Calculations on TiGeSe4 (P2/m) (keeping the TiSnSe4 lattice) with DFT-LDA yield a density of states at the Fermi level of 0.447 states/eV per atom.
With GGA-PBEsol, we obtain for palladium monosilicide (PdSi) (Pmmn) a density of states at the Fermi level of 0.245 states/eV per atom and a mean Fermi velocity of 7.217 10⁵ m/s.